First-principles data

- Sr₂CdAsSb (space group Cmc2₁), Si incorporated on the Sb sublattice (SiSb), 1 in 6: LAK (remark: doubtful: it includes the strain energy of another functional's geometry) substitution energy E_sub 2.20 eV
- K₂LiGaAs₂ (space group Cmce), Cd incorporated on the Ga sublattice (CdGa), 1 in 4: r2SCAN+rVV10 substitution energy E_sub 0.96 eV
- Sc₃Cu₄Sn₂ (space group P31m), Pt incorporated on the Cu sublattice (PtCu) (9-fold site), 1 in 12: r2SCAN+rVV10 substitution energy E_sub -1.46 eV
- Hf₃Co₃Ga (space group Cmcm), Si incorporated on the Ga sublattice (SiGa), 1 in 6: DFT-PBEsol substitution energy E_sub -0.61 eV
- triclinic CuWO₄, Sc incorporated on the W sublattice (ScW), 1 in 4: DFT-PBEsol (remark: not the ground state; doubtful) substitution energy E_sub 1.04 eV
- wurtzite CdSe (space group P63mc), Ca substituting for Cd, 1 in 18: hybrid DFT (HSE06) (remark: doubtful: it includes the strain energy of another functional's geometry) substitution energy E_sub -2.25 eV
- AlB2-type VB2 (space group P6/mmm), Al substituting for B, 1 in 16: DFT-PBEsol substitution energy E_sub 4.58 eV
- Ga₅AlSb₆ (space group Pmm2), In incorporated on the Ga sublattice (InGa) (site 2 of 3), 1 in 10: mBEEF (remark: doubtful: it includes the strain energy of another functional's geometry) substitution energy E_sub 0.11 eV
- MgCu₂SiSe₄ (space group Pmn2₁), Pb incorporated on the Si sublattice (PbSi), 1 in 4: DFT (r2SCAN) substitution energy E_sub 1.05 eV
- ordered PtS₀.₂₅Se₁.₂₅Te₀.₅ (space group P3m1), I incorporated on the Te sublattice (ITe) (site 1 of 2), 1 in 6: optB88-vdW (remark: doubtful: it includes the strain energy of another functional's geometry) substitution energy E_sub 0.26 eV
- Ti₃Nb₃Ge₄ (space group C2), Ga incorporated on the Ge sublattice (GaGe) (site 2 of 3), 1 in 12: DFT (r2SCAN) substitution energy E_sub 0.28 eV
- LuAlB₂O₆ (space group R3̄), Cl incorporated on the O sublattice (ClO), 1 in 24: MACE-MPA-0 (machine-learned potential) substitution energy E_sub 5.18 eV
- Lu₂Au₂In (space group P4/mbm), Zn incorporated on the Au sublattice (ZnAu), 1 in 12: DFT-PBEsol substitution energy E_sub 1.00 eV
- V₂Se₃ (space group Cm), Mn incorporated on the vanadium sublattice (Mn_V) (site 2 of 3), 1 in 12: r2SCAN+rVV10 (remark: doubtful: the cells may be in different spin or electronic states, so their differences needn't come from the stated change) substitution energy E_sub -4.15 eV
- Mn₂Fe₂Co (space group I4/mmm), Mg incorporated on the Mn sublattice (MgMn), 1 in 10: PET-OMat-S (machine-learned potential) substitution energy E_sub 1.08 eV
- delta-SrSiO₃, Se incorporated on the O sublattice (SeO) (site 7 of 9), 1 in 18: DFT-PBEsol substitution energy E_sub 4.73 eV